Simulation summary

Task: estimate the DFT (r2SCAN) result for AgTlSe<sub>2</sub>O<sub>8</sub> [C2/m, no. 12].
Answer: mean distance from the Tl site to its 6 nearest neighbours 2.259 Å

Q: What does r2SCAN+rVV10 give for PtTlF<sub>6</sub> [C2/m, no. 12]?
A: The mean distance from the Tl site to its 6 nearest neighbours is 2.698 Å.